formula & case & theory & remark & result \\
\hline
gas-phase reaction Pd(PF3)4 → Pd(PF3)3 + PF3 & - & a collision-limit estimate on PBE0-D3(BJ) & not checked against measurements; at the collision or kT/h limit & upper limit of log10 k∞ (k∞ in s⁻¹) at 300 °C 13.1 \\
the gas-phase reaction SnH3F → SnH3 + F & - & a collision-limit estimate on ωB97M(2)//PBE0-D3(BJ) & not checked against measurements & upper limit of log10 k∞ (k∞ in s⁻¹) at 200 °C -37.2; upper limit of log10 k∞ (k∞ in s⁻¹) at 300 °C -27.7; upper limit of log10 k∞ (k∞ in s⁻¹) at 400 °C -21.1 \\
gas-phase reaction Al(EtCp)3 → Al(EtCp)2 + EtCp & - & a collision-limit estimate on PBE0-D3(BJ) & not checked against measurements & upper limit of log10 k∞ (k∞ in s⁻¹) at 200 °C -8.0; upper limit of log10 k∞ (k∞ in s⁻¹) at 300 °C -2.9; upper limit of log10 k∞ (k∞ in s⁻¹) at 400 °C 0.7 \\
gas-phase reaction Ta(CF3)Cl4 → Ta(CF3)Cl3 + Cl & - & a collision-limit estimate on PBE0-D3(BJ) & not checked against measurements & upper limit of log10 k∞ (k∞ in s⁻¹) at 200 °C -22.4; upper limit of log10 k∞ (k∞ in s⁻¹) at 300 °C -15.5; upper limit of log10 k∞ (k∞ in s⁻¹) at 400 °C -10.7 \\
gas-phase reaction IrCl → Ir + Cl & - & a collision-limit estimate on CCSD(T)//PBE0-D3(BJ) & not checked against measurements; spin-orbit coupling is treated only roughly & upper limit of log10 k∞ (k∞ in s⁻¹) at 200 °C -19.5; upper limit of log10 k∞ (k∞ in s⁻¹) at 300 °C -13.5; upper limit of log10 k∞ (k∞ in s⁻¹) at 400 °C -9.2 \\
gas-phase reaction ZrBr3 → ZrBr2 + Br & - & a collision-limit estimate on ωB97M(2)//PBE0-D3(BJ) & not checked against measurements; a ground state's spin is unsure & upper limit of log10 k∞ (k∞ in s⁻¹) at 200 °C -32.0; upper limit of log10 k∞ (k∞ in s⁻¹) at 300 °C -23.4; upper limit of log10 k∞ (k∞ in s⁻¹) at 400 °C -17.4 \\
gas-phase reaction AuMe3(OH2) → AuMe3 + H2O & - & a collision-limit estimate on ωB97M(2)//PBE0-D3(BJ) & not checked against measurements & upper limit of log10 k∞ (k∞ in s⁻¹) at 200 °C 9.8; upper limit of log10 k∞ (k∞ in s⁻¹) at 300 °C 11.0; upper limit of log10 k∞ (k∞ in s⁻¹) at 400 °C 11.8 \\
gas-phase reaction Li(thd) → Li + thd & thd: 2,2,6,6-tetramethyl-3,5-heptanedionato & a collision-limit estimate on ωB97M(2)//PBE0-D3(BJ) & not checked against measurements & upper limit of log10 k∞ (k∞ in s⁻¹) at 200 °C -35.4; upper limit of log10 k∞ (k∞ in s⁻¹) at 300 °C -26.0; upper limit of log10 k∞ (k∞ in s⁻¹) at 400 °C -19.5 \\
gas-phase reaction AuCl(PEt3) → AuCl + PEt3 & - & a collision-limit estimate on CCSD(T)//PBE0-D3(BJ) & not checked against measurements & upper limit of log10 k∞ (k∞ in s⁻¹) at 200 °C -15.3; upper limit of log10 k∞ (k∞ in s⁻¹) at 300 °C -9.4; upper limit of log10 k∞ (k∞ in s⁻¹) at 400 °C -5.2 \\
gas-phase reaction ZnCl(Me-amd) → Zn(Me-amd) + Cl & Me-amd: N,N'-dimethylacetamidinato & a collision-limit estimate on PBE0-D3(BJ) & not checked against measurements & upper limit of log10 k∞ (k∞ in s⁻¹) at 200 °C -32.6; upper limit of log10 k∞ (k∞ in s⁻¹) at 300 °C -24.0; upper limit of log10 k∞ (k∞ in s⁻¹) at 400 °C -17.9 \\
the gas-phase reaction ReO3(NEt2) → ReO3 + NEt2 & - & a collision-limit estimate on ωB97M(2)//PBE0-D3(BJ) & not checked against measurements & upper limit of log10 k∞ (k∞ in s⁻¹) at 200 °C -20.5; upper limit of log10 k∞ (k∞ in s⁻¹) at 300 °C -13.6; upper limit of log10 k∞ (k∞ in s⁻¹) at 400 °C -8.7 \\
gas-phase reaction [Cu(triaz)]2 → 2 Cu(triaz) & triaz: 1,3-diisopropyltriazenido & a collision-limit estimate on PBE0-D3(BJ) & not checked against measurements; the functionals disagree widely & upper limit of log10 k∞ (k∞ in s⁻¹) at 200 °C -24.6; upper limit of log10 k∞ (k∞ in s⁻¹) at 300 °C -16.6; upper limit of log10 k∞ (k∞ in s⁻¹) at 400 °C -11.0 \\
gas-phase reaction SnMe3 → SnMe2 + Me & - & a collision-limit estimate on PBE0-D3(BJ) & not checked against measurements & upper limit of log10 k∞ (k∞ in s⁻¹) at 200 °C -1.0; upper limit of log10 k∞ (k∞ in s⁻¹) at 300 °C 2.3; upper limit of log10 k∞ (k∞ in s⁻¹) at 400 °C 4.6 \\
gas-phase reaction TaCl4Br → TaCl4 + Br & - & a collision-limit estimate on CCSD(T)//PBE0-D3(BJ) & not checked against measurements & upper limit of log10 k∞ (k∞ in s⁻¹) at 200 °C -14.3; upper limit of log10 k∞ (k∞ in s⁻¹) at 300 °C -8.9; upper limit of log10 k∞ (k∞ in s⁻¹) at 400 °C -5.1 \\
the gas-phase reaction Zn(SiH3)2 → Zn(SiH3) + SiH3 & - & a collision-limit estimate on CCSD(T)//PBE0-D3(BJ) & not checked against measurements & upper limit of log10 k∞ (k∞ in s⁻¹) at 200 °C -12.8; upper limit of log10 k∞ (k∞ in s⁻¹) at 300 °C -7.4; upper limit of log10 k∞ (k∞ in s⁻¹) at 400 °C -3.5 \\
gas-phase reaction [AlMe2(OtBu)]2 → 2 AlMe2(OtBu) & - & a collision-limit estimate on ωB97M-V//PBE0-D3(BJ) & not checked against measurements & upper limit of log10 k∞ (k∞ in s⁻¹) at 200 °C -6.9; upper limit of log10 k∞ (k∞ in s⁻¹) at 300 °C -2.0; upper limit of log10 k∞ (k∞ in s⁻¹) at 400 °C 1.4 \\
the gas-phase reaction Ru(allyl)2(cod) → Ru(allyl)(cod) + allyl & cod: 1,5-cyclooctadiene & a collision-limit estimate on ωB97M(2)//PBE0-D3(BJ) & not checked against measurements; far from the other functionals & upper limit of log10 k∞ (k∞ in s⁻¹) at 200 °C -10.9; upper limit of log10 k∞ (k∞ in s⁻¹) at 300 °C -5.2; upper limit of log10 k∞ (k∞ in s⁻¹) at 400 °C -1.3 \\
gas-phase reaction Hf(tBu)(NMe2)3 → Hf(NMe2)3 + tBu & - & a collision-limit estimate on CCSD(T)//PBE0-D3(BJ) & not checked against measurements & upper limit of log10 k∞ (k∞ in s⁻¹) at 200 °C -11.1; upper limit of log10 k∞ (k∞ in s⁻¹) at 300 °C -5.6; upper limit of log10 k∞ (k∞ in s⁻¹) at 400 °C -1.7 \\
gas-phase reaction PPh3 → PPh2 + Ph & - & a collision-limit estimate on ωB97M-V//PBE0-D3(BJ) & not checked against measurements & upper limit of log10 k∞ (k∞ in s⁻¹) at 200 °C -17.5; upper limit of log10 k∞ (k∞ in s⁻¹) at 300 °C -10.8; upper limit of log10 k∞ (k∞ in s⁻¹) at 400 °C -6.1 \\
gas-phase reaction GeMe3Et → GeMe3 + Et & - & a collision-limit estimate on CCSD(T)//PBE0-D3(BJ) & not checked against measurements & upper limit of log10 k∞ (k∞ in s⁻¹) at 200 °C -16.3; upper limit of log10 k∞ (k∞ in s⁻¹) at 300 °C -10.1; upper limit of log10 k∞ (k∞ in s⁻¹) at 400 °C -5.7 \\
gas-phase reaction [Lu(OEt)3]2 → 2 Lu(OEt)3 & - & a collision-limit estimate on PBE0-D3(BJ) & not checked against measurements & upper limit of log10 k∞ (k∞ in s⁻¹) at 200 °C -8.8; upper limit of log10 k∞ (k∞ in s⁻¹) at 300 °C -3.1; upper limit of log10 k∞ (k∞ in s⁻¹) at 400 °C 0.9 \\
gas-phase reaction Ru(CO)4(NH3) → Ru(CO)3(NH3) + CO & - & a collision-limit estimate on CCSD(T)//PBE0-D3(BJ) & not checked against measurements & upper limit of log10 k∞ (k∞ in s⁻¹) at 200 °C 7.2; upper limit of log10 k∞ (k∞ in s⁻¹) at 300 °C 9.1; upper limit of log10 k∞ (k∞ in s⁻¹) at 400 °C 10.5 \\
gas-phase reaction SeMe(NMe2) → SeMe + NMe2 & - & a collision-limit estimate on ωB97M(2)//PBE0-D3(BJ) & not checked against measurements & upper limit of log10 k∞ (k∞ in s⁻¹) at 200 °C -4.2; upper limit of log10 k∞ (k∞ in s⁻¹) at 300 °C -0.2; upper limit of log10 k∞ (k∞ in s⁻¹) at 400 °C 2.6 \\
the gas-phase reaction WO2Cl2 → WOCl2 + O & - & a collision-limit estimate on ωB97M(2)//PBE0-D3(BJ) & not checked against measurements; a ground state's spin is unsure & upper limit of log10 k∞ (k∞ in s⁻¹) at 200 °C -58.1; upper limit of log10 k∞ (k∞ in s⁻¹) at 300 °C -44.8; upper limit of log10 k∞ (k∞ in s⁻¹) at 400 °C -35.5 \\
the gas-phase reaction BiH2 → BiH + H & - & a collision-limit estimate on r2SCAN-D4//PBE0-D3(BJ) & not checked against measurements; spin-orbit coupling is treated only roughly & upper limit of log10 k∞ (k∞ in s⁻¹) at 200 °C -7.1; upper limit of log10 k∞ (k∞ in s⁻¹) at 300 °C -3.2; upper limit of log10 k∞ (k∞ in s⁻¹) at 400 °C -0.5 \\
gas-phase reaction TiCl2(OH)2 → TiCl(OH)2 + Cl & - & a collision-limit estimate on PBE0-D3(BJ) & not checked against measurements & upper limit of log10 k∞ (k∞ in s⁻¹) at 200 °C -26.0; upper limit of log10 k∞ (k∞ in s⁻¹) at 300 °C -18.5; upper limit of log10 k∞ (k∞ in s⁻¹) at 400 °C -13.2 \\
gas-phase reaction TaF3Cl2 → TaF2Cl2 + F & - & a collision-limit estimate on ωB97M(2)//PBE0-D3(BJ) & not checked against measurements & upper limit of log10 k∞ (k∞ in s⁻¹) at 200 °C -43.2; upper limit of log10 k∞ (k∞ in s⁻¹) at 300 °C -32.6; upper limit of log10 k∞ (k∞ in s⁻¹) at 400 °C -25.2 \\
gas-phase reaction YCl2(NH2) → YCl2 + NH2 & - & a collision-limit estimate on r2SCAN-D4//PBE0-D3(BJ) & not checked against measurements & upper limit of log10 k∞ (k∞ in s⁻¹) at 200 °C -27.1; upper limit of log10 k∞ (k∞ in s⁻¹) at 300 °C -19.2; upper limit of log10 k∞ (k∞ in s⁻¹) at 400 °C -13.8 \\
gas-phase reaction HfCl3(NHtBu) → HfCl3 + NHtBu & - & a collision-limit estimate on ωB97M(2)//PBE0-D3(BJ) & not checked against measurements & upper limit of log10 k∞ (k∞ in s⁻¹) at 200 °C -29.0; upper limit of log10 k∞ (k∞ in s⁻¹) at 300 °C -20.5; upper limit of log10 k∞ (k∞ in s⁻¹) at 400 °C -14.5 \\
gas-phase reaction [ScEt3]2 → 2 ScEt3 & - & a collision-limit estimate on ωB97M-V//PBE0-D3(BJ) & not checked against measurements & upper limit of log10 k∞ (k∞ in s⁻¹) at 200 °C -1.2; upper limit of log10 k∞ (k∞ in s⁻¹) at 300 °C 2.4; upper limit of log10 k∞ (k∞ in s⁻¹) at 400 °C 5.0 \\
gas-phase reaction GeH3F → GeH2F + H & - & a collision-limit estimate on ωB97M(2)//PBE0-D3(BJ) & not checked against measurements & upper limit of log10 k∞ (k∞ in s⁻¹) at 200 °C -22.0; upper limit of log10 k∞ (k∞ in s⁻¹) at 300 °C -15.1; upper limit of log10 k∞ (k∞ in s⁻¹) at 400 °C -10.3 \\
gas-phase reaction GaH2Ph → GaH2 + Ph & - & a collision-limit estimate on r2SCAN-D4//PBE0-D3(BJ) & not checked against measurements & upper limit of log10 k∞ (k∞ in s⁻¹) at 200 °C -18.8; upper limit of log10 k∞ (k∞ in s⁻¹) at 300 °C -12.3; upper limit of log10 k∞ (k∞ in s⁻¹) at 400 °C -7.8 \\